Simulation summary

compound & space group & case & method & largest shift of a host atom [Å] \\
\hline
orthorhombic ordered InP$_{0.875}$As$_{0.125}$ & No. 47 & neutral phosphorus self-interstitial, periodic cell with 32 atoms & r2SCAN & 1.358 \\
hexagonal In$_3$Zr$_5$ & No. 193 & neutral interstitial oxygen, periodic cell with 32 atoms & r2SCAN & 0.080 \\
tetragonal Sn$_2$Ti$_2$Sc$_2$O & No. 139 & neutral interstitial nitrogen, periodic cell with 35 atoms & r2SCAN & 2.929 \\
monoclinic In$_6$SSe$_8$ & No. 8 & neutral missing selenium atom (site 3 of 8), periodic cell with 45 atoms & r2SCAN+D3(BJ) & 1.262 \\
Ni3Au2CuSn6 & P-31m & neutral Au interstitial, 36-atom cell & r2SCAN & 2.613 \\
cubic Fe$_3$Sr$_4$LiO$_{12}$ & No. 229 & neutral oxygen self-interstitial, periodic cell with 40 atoms & r2SCAN & 0.328 \\
rhombohedral Hg$_2$Cd$_4$SSe$_5$ & No. 146 & neutral interstitial fluorine, periodic cell with 24 atoms & r2SCAN & 0.312 \\
BaInVF6 & P3m1 & neutral Ba interstitial, 27-atom cell & r2SCAN & 3.965 \\